pristine GaN (10-10) facet, Ta atom (bonded to 5 Cl, and to 2 N of the surface) of intact adsorbed TaCl5, adsorption density 1.01 nm⁻² by PBEsol ΔSCF on r2SCAN+rVV10 geometries (remark: its lab check passed, but had no case like this; partly dissociated, with a bond stretched by over 18%; its calibration, in a metal, may not carry over; less sure, as electrons probably drifted into a level that the hole pulls down; less sure for a transition metal in a compound) -> Ta 4f7/2 core-level binding energy (CLBE, from the surface's pre-adsorption vacuum level, aligned to one measured peak) 30.86 eV
clean c-TaN(100) with a distorted structure, surface Ta atom (bonded to 5 N, and to 2 N of the adsorbate; 0.5 Å below the adsorbate-free surface's top heavy atom) beside intact adsorbed N2, adsorption density 0.65 nm⁻² by r2SCAN ΔSCF on r2SCAN+rVV10 geometries (remark: its lab check passed, but had no case like this; the thin slab distorts; the surface is metastable, as it has a lower form; the slab is probably too thin, so it may be 0.4 eV off; its calibration, in a metal, may not carry over) -> Ta 4f7/2 core-level binding energy relative to EF (calibrated against one experimental peak) 24.00 eV
bare Ta(110) surface, surface Ta atom (bonded to H and 10 Ta; level with the adsorbate-free surface's top heavy atom; one of 4 alike) beside reacted H2S (split into S (on Ta) and 2 × H (on Ta)), adsorption density 0.81 nm⁻² by r2SCAN ΔSCF on r2SCAN+rVV10 geometries (remark: other products may be lower) -> Ta 4f7/2 core-level binding energy relative to EF (calibrated against one experimental peak) 21.92 eV, Ta 4f7/2 relative binding energy (substrate line set to zero) 0.35 eV, initial-state contribution to the Ta 4f7/2 core-level shift relative to the substrate peak 0.45 eV, final-state term of ΔEB(Ta 4f7/2) relative to the substrate peak -0.10 eV
bare Cu(111) surface, Ta atom (in C8H24N4Ta; bonded to 4 N, and to Cu of the surface) of the adsorbed product of the step Ta(NMe2)5 → Ta(NMe2)4* + NMe2*, adsorption density 1.14 nm⁻² by r2SCAN ΔSCF on r2SCAN+rVV10 geometries (remark: its lab check passed, but had no case like this; its calibration, in a metal, may not carry over; the product may have lower forms; less sure for a transition metal in a compound) -> Ta 4f7/2 core-level binding energy relative to EF (calibrated against one experimental peak) 25.00 eV
bare Ir(111) surface, Ta atom (bonded to 5 F, and to Ir of the surface) of intact adsorbed TaF5, adsorption density 0.98 nm⁻² by PBEsol ΔSCF on r2SCAN+rVV10 geometries (remark: its lab check passed, but had no case like this; its calibration, in a metal, may not carry over; less sure for a transition metal in a compound) -> Ta 4f7/2 core-level binding energy relative to EF (calibrated against one experimental peak) 25.66 eV
amorphous HfO2 with 6.7 OH per nm², Ta atom (in C12H29N3Ta; bonded to 3 N, and to 2 O of the surface) of the adsorbed product of the step O-H* + Ta(NtBu)(NEt2)3 → O-Ta(NtBu)(NEt2)2* + HNEt2, coverage 0.84 per nm² by HSE06 ΔSCF on r2SCAN+rVV10 geometries (remark: its lab check passed, but had no case like this; one small patch, and a learned potential made the glass; its calibration, in a metal, may not carry over; the product may have lower forms; less sure for a transition metal in a compound) -> Ta 4f7/2 core-level binding energy (CLBE, from the surface's pre-adsorption vacuum level, aligned to one measured peak) 28.47 eV
am-Ta2O5 with a surface OH concentration of 4.7 per nm², Ta atom (in C6H18N3Ta; bonded to 3 N, and to 2 O of the surface) of the adsorbed product of the step O-H* + O-Ta(NMe2)4* → (O)2Ta(NMe2)3* + HNMe2 (earlier: Ta(NMe2)5 binds at O-H and loses NMe2 as HNMe2), adsorption density 0.79 nm⁻² by HSE06 ΔSCF on r2SCAN+rVV10 geometries (remark: its lab check passed, but had no case like this; one small patch, and a learned potential made the glass; the surface is metastable, as it has a lower form; its calibration, in a metal, may not carry over; the product may have lower forms; less sure for a transition metal in a compound) -> Ta 4f7/2 core-level binding energy (CLBE, from the surface's pre-adsorption vacuum level, aligned to one measured peak) 30.29 eV